zircon-type HfSiO4, P_i migration, charge state +5 by HSE06 (remark: r2SCAN's barrier changed by -0.31 eV from the smaller supercell to the larger, so it may not be converged in the cell's size; In r2SCAN a form with the displaced host atom further from the guest, or the host further rearranged, lies up to 0.6 eV below the lowest compact form) => ΔE_m ([0 0 1] direction) 1.42 eV
MoP (103) surface (space group I41md), P-terminated, with MoP beneath by r²SCAN => work function φ 5.0 eV